{"formula": "barium gold tin telluride (BaAu2SnTe4)", "sg": "I222, No. 23", "xc": "SCAN", "mean atomic volume [A^3/atom]": 35.0}
{"formula": "Hf2RuRh", "sg": "Fm-3m", "xc": "r2SCAN", "ΔEf [eV atom⁻¹]": -0.85}
{"formula": "Cs2Au2Te5Se", "sg": "C2, No. 5", "xc": "vdW-DF-cx", "remark": "doubtful: it includes the strain energy of another functional's geometry", "ΔEf [eV atom⁻¹]": -0.39}
{"formula": "TaTiMn intermetallic", "sg": "Imma, No. 74", "xc": "HSE12", "remark": "doubtful: it relaxed to a cell whose proportions differ from the given one's by over 8%", "density of electronic states g(E) within roughly 0.2 eV on either side of the Fermi level [states/eV per atom]": 0.401}
{"formula": "tungsten oxide (WO3)", "sg": "P21/c, No. 14", "xc": "HSE06", "remark": "doubtful; without LO-TO splitting", "highest optical phonon frequency at Γ [cm^-1]": 1112}
{"formula": "scandium aluminum nitride (ScAlN2)", "sg": "R-3m, No. 166", "xc": "GAM", "lowest q = 0 optical phonon frequency ν_opt (minus sign if imaginary) [cm^-1]": 176.8}
{"formula": "K2MgGeSeS3", "sg": "Cm, No. 8", "xc": "PBEsol", "mean atomic volume [A^3/atom]": 24.0}
{"formula": "titanium niobium nitride (TiNbN2)", "sg": "I41/amd, No. 141", "xc": "HSE06", "computed bandgap energy [eV]": 0.00}
{"formula": "magnesium zinc oxide (Mg6ZnO7)", "sg": "R-3m, No. 166", "case": "pressurized to 4 GPa", "xc": "r2SCAN", "ΔV/V [%]": -2.180}
{"formula": "CdZn3SeS3", "sg": "Amm2, No. 38", "xc": "r2SCAN", "mean atomic volume [A^3/atom]": 21.7}
{"formula": "strontium zinc oxide (SrZnO2)", "sg": "P3121, No. 152", "xc": "r2SCAN", "electron effective mass [m_e]": 0.38}
{"formula": "manganese iridium germanide (Mn2IrGe)", "sg": "P4/mmm, No. 123", "xc": "PBEsol", "lowest q = 0 optical phonon frequency ν_opt (minus sign if imaginary) [cm^-1]": 137.4}